DFT results

r2SCAN run on ZrAuGa in P63/mmc, no. 194 finished: density of states within about 0.2 eV of the Fermi energy = 0.713 states/eV per atom
GW (G₀W₀@PBEsol) run on NiCu in Pm-3m, no. 221 finished: density of states within about 0.2 eV of the Fermi energy = 1.702 states/eV per atom, spin polarisation near the Fermi level = -53.29 %
PET-OMAD-S (machine-learned potential) run on HfTaS2Se2 in C2/m, no. 12 (remark: doubtful: it includes the strain energy of another functional's geometry) finished: enthalpy of formation = -1.2 eV/atom
MVS run on TaRu8 in I4/mmm, no. 139, +1% strain applied along the [001] axis finished: calculated bandgap = 0.0 eV